Formula  Space group  Case  Theory  Remark  ΔH_f [eV per atom]  experimental value
GaInNAs  P3m1, No. 156  -  DFT-PBE  -  0.08  -
GaAl3O6  R-3  R-3 order with 50% unlike pairs  MACE-MPA-0 (machine-learned potential)  -  -2.87  -
MgZn3O4  Pmc21  Pmc21 order with 33% unlike pairs  DFT-PBE  -  -1.75  -
AlTi2C MAX phase  -  -  MS2  -  -0.74  -
SiGe  P63/mmc, No. 194  -  DFT-PBEsol  -  0.27  -
NbBiSr2O6  Pmm2, No. 25  -  r2SCAN+rVV10  -  -2.60  -
HfZrS2Se2  C2  C2 order with 50% unlike pairs  DFT-PBE  doubtful: it includes the strain energy of another functional's geometry  -1.14  -
SnIn7Au4  P-43m, No. 215  -  DFT-PBE  -  -0.23  -
Ta4Co6RhCu  Cm  -  PET-OMat-S (machine-learned potential)  -  -0.18  -
Zr3C2  P63/mmc, No. 194  -  MACE-MPA-0 (machine-learned potential)  -  -0.71  -
ScSb3Te6  R3m, No. 160  -  PET-OMat-S (machine-learned potential)  doubtful: it includes the strain energy of another functional's geometry  -0.37  -
TiNbN2  P4/mmm  -  DFT-PBEsol  -  -1.79  -
lithium metathioborate (LiBS2)  R3m, No. 160  -  PET-OMat-S (machine-learned potential)  -  -0.54  -
Pt2Ru2GeSi3  Pm  -  DFT-PBE  -  -0.59  -
Sn3Ag7Au2  Amm2, No. 38  -  DFT-r2SCAN  -  0.10  -
SnZn4SiO8  I-4, No. 82  -  DFT-PBEsol  -  -1.75  -
cubic perovskite AgNiF3  -  -  DFT-PBEsol  doubtful  -1.22  -
nisbite (nickel diantimonide)  -  -  PET-OMat-S (machine-learned potential)  -  -0.19  formation enthalpy = -0.256 eV/atom (ε)
lead zirconate (PbZrO3)  Pnma, No. 62  -  DFT-PBE  -  -2.50  -
Ni2GeSi  P21/m, No. 11  -  DFT-PBE  doubtful: it includes the strain energy of another functional's geometry  -0.39  -
Sn5Ge3O8  P4mm, No. 99  P4mm chemical order, 33% hetero-pairs  vdW-DF-cx  doubtful: it includes the strain energy of another functional's geometry  -1.27  -
Cu2La2I  P-6m2, No. 187  -  DFT-PBE  -  -0.63  -
NbAuCGe  R3m, No. 160  -  PET-MAD-S 1.6 (machine-learned potential)  -  0.21  -
FeNb4Si  P4/mcc, No. 124  -  MACE-MPA-0 (machine-learned potential)  -  -0.32  -
GaInO3  R32, No. 155  -  DFT-PBE  doubtful: it includes the strain energy of another functional's geometry  -1.63  -
HfSn3S8  R-3m  -  WC  -  -0.74  -
Cd4SSeTe2  C2/m  -  DFT-PBE  -  -0.37  -
Zn2AgAuMg2  P-6m2, No. 187  -  DFT-PBE  -  -0.27  -
Ti2LaKO6  P4/mmm, No. 123  -  DFT-r2SCAN  -  -3.35  -
TiCuKN2  P-4m2, No. 115  -  DFT-PBE  doubtful: it includes the strain energy of another functional's geometry  -0.59  -
Si2SnGe  P-4m2, No. 115  -  MACE-MPA-0 (machine-learned potential)  -  0.11  -
TaRuN2  P-6  -  DFT-PBE  doubtful: it includes the strain energy of another functional's geometry  -0.28  -